Computed values

HSE predicts that a S–Cd defect pair (S_N–Cd_Ga) in wurtzite gallium nitride (space group P6_3mc) (charge +1, spin 1/2, about C1 symmetry, nucleus: Ga with 4 N at 1.93 to 1.95 Å, 1.95 Å from the atom with the most spin, the higher in isotropic coupling's size of 2 such) (remark: the isotropic part lacks core polarization) has a smallest-magnitude principal value of the ⁶⁹Ga hyperfine tensor of -91.1 MHz, a ⁶⁹Ga principal hyperfine coupling constant (second largest in magnitude) of -96.5 MHz and a ⁶⁹Ga principal hyperfine coupling constant (largest in magnitude) of -97.7 MHz.